* monoclinic strontium calcium hafnium oxide (Sr3CaHf4O12) (space group Pm): PBE0 net spin moment 0.00 μ_B/atom
* baddeleyite-type scandium oxyfluoride: DFT-HSE06 (remark: or more) maximum effective mass of holes over all directions with the HSE06 hybrid functional 50 mₑ
* tetragonal copper cadmium aluminum selenide (CuCd2AlSe4) (space group I-4): DFT-HSE06 calculated minimum direct band gap 1.64 eV
* orthorhombic calcium thallium nitride (Ca7Tl3N2) (space group Cmmm): DFT-r2SCAN ΔEf -0.76 eV atom⁻¹